DFT results

When rhombohedral Mg4Se3Te [R3m, no. 160] is calculated with PET-OMat-S (machine-learned potential), the K_0 is 41 GPa.
When hcp nickel (+1.5% shear deformation between [1-100] and [11-20]) is calculated with DFT-HSE06 (remark: doubtful: the cell isn't fully relaxed), the wavenumber of the lowest-lying optical phonon at the Brillouin zone centre (negative if imaginary) is -70.71 cm⁻¹.
When triclinic BaAlGaO4 [P1, no. 1] is calculated with SevenNet-0 (machine-learned potential), the K_0 is 72 GPa.
We ran DFT (LDA) on SrPbSO6 [P312] and found that its elastic constant C33 is 117.6 GPa, its elastic constant C44 is 43.78 GPa, its ν_H is 0.318, its polycrystalline longitudinal elastic wave velocity v_l is 5.300 km/s, its polycrystalline transverse sound velocity is 2.736 km/s and its Debye temperature (elastic) is 388.8 K.
When hexagonal LaPdP [P63/mmc, no. 194] is calculated with vdW-DF3-opt2, the volume is 20.9 Å³/atom.
When CaAg2S2 [I4/mmm] is calculated with WC, the orientationally averaged effective hole mass (harmonic average) is 0.465 m_0.
When tetragonal Zr2PtNiGe2 [P-4m2, no. 115] is calculated with MS2 (remark: doubtful: it includes the strain energy of another functional's geometry), the heat of formation is -0.92 eV per atom.
When A-type yttrium oxide (+3.6% shear deformation between [0001] and [11-20]) is calculated with DFT-PBEsol, the wavenumber of the lowest-lying optical phonon at the Brillouin zone centre (negative if imaginary) is 138.8 cm⁻¹, the average ε_∞ is 4.503 and the mean long-wavelength refractive index is 2.122. Experimentally, unstrained Y2O3 (Ia-3) has an electronic permittivity of 3.7 (from n squared) and a refractive index of 1.87 (at 5000 nm).